Simulation summary

LAK on r2SCAN geometries run on amorphous InGaZnO₄, O atom (bonded to 2 In and 1 Zn; 3.86 Å from the defect) at an O vacancy holding one H (charge -1; as H on metal; the missing O was bonded to 2 Ga and 1 Zn; nearest metals Zn at 1.6 Å, Ga at 1.8 Å, Ga at 1.9 Å, Zn at 3.2 Å and In at 3.3 Å) (remark: such values missed their lab check; a learned potential made the glass; it may ionize in a larger cell; metals trap two of the electrons, and in HSE06 such forms are almost never as stable as charge +1) finished: nuclear quadrupole coupling constant C_Q of ¹⁷O = 3.69 MHz
r²SCAN run on non-crystalline In-Zn oxide of metal composition In:Zn = 1:5, O atom (bonded to 1 In and 3 Zn; 3.65 Å from the defect) at interstitial H (charge -1; as a hydroxyl; nearest metals In at 2.3 Å, Zn at 2.4 Å, Zn at 2.5 Å, Zn at 2.5 Å and Zn at 2.6 Å) (remark: such values missed their lab check; a learned potential made the glass; metals trap two of the electrons, and in HSE06 such forms are almost never as stable as charge +1) finished: nuclear quadrupole coupling constant C_Q of ¹⁷O = -2.45 MHz, electric-field-gradient (EFG) asymmetry η = 0.78
r²SCAN run on amorphous In-Ga-Zn-O (In:Ga:Zn = 3:1:2), O atom (bonded to 4 In; 3.05 Å from the defect) at interstitial H (charge -1; as H on metal; nearest metals Zn at 1.7 Å, In at 1.9 Å, Ga at 2.4 Å, Zn at 3.2 Å and In at 3.3 Å) (remark: such values missed their lab check; a learned potential made the glass; usually not the lowest form at this charge) finished: nuclear quadrupole coupling constant C_Q of ¹⁷O = 2.41 MHz, electric-field-gradient (EFG) asymmetry η = 0.74